Calculated properties

formula, space group, method, remark, mixing energy relative to VCl3 and AlCl3 in the R-3c structure [meV per atom]
AlVCl6, R-3, AM05, doubtful: it includes the strain energy of another functional's geometry, 21.99